Calculated properties

AsB3 in Cm by rVV10 => formation energy 0.64 eV/atom